Computed values

compound & space group & system & functional & band gap by G0W0 from HSE06 with spin-orbit coupling [eV] & splitting of the conduction edge between the spins by G0W0 from HSE06 with spin-orbit coupling [eV] & margin from the conduction edge up to the lowest empty d level by G0W0 from HSE06 with spin-orbit coupling [eV] \\
\hline
HgNi3XeO8 & R-3m & start: HSE06 & spin-polarised G0W0 from HSE06 (with r2SCAN+U's spin-orbit coupling added) & 3.49 & 0.00 & 1.98 \\
Na2CuO2 & Immm & start: HSE06 & spin-polarised G0W0 from HSE06 (with r2SCAN+U's spin-orbit coupling added) & 3.45 & 0.00 & 1.09 \\
NiSbO3 & R-3 & start: HSE06 & spin-polarised G0W0 from HSE06 (with r2SCAN+U's spin-orbit coupling added) & 1.68 & 0.00 & 2.32 \\
CuCd3O4 & P-4m2 & start: HSE06 & spin-polarised G0W0 from HSE06 (with r2SCAN+U's spin-orbit coupling added) & 1.25 & 0.00 & 2.57 \\
Fe3Mo5O12 & P1 & start: HSE06 & spin-polarised G0W0 from HSE06 (with PBEsol+U's spin-orbit coupling added) & 1.53 & 1.09 & 0.00 \\
FeMoO3 & R-3 & start: HSE06 & spin-polarised G0W0 from HSE06 (with r2SCAN+U's spin-orbit coupling added) & 1.30 & 0.82 & 0.00 \\
CuHgO2 & C2/m & start: HSE06 & spin-polarised G0W0 from HSE06 (with r2SCAN+U's spin-orbit coupling added) & 2.69 & 0.00 & 0.75 \\
CuMoF5 & P-1 & start: HSE06 & spin-polarised G0W0 from HSE06 (with r2SCAN+U's spin-orbit coupling added) & 3.77 & 0.00 & 0.00 \\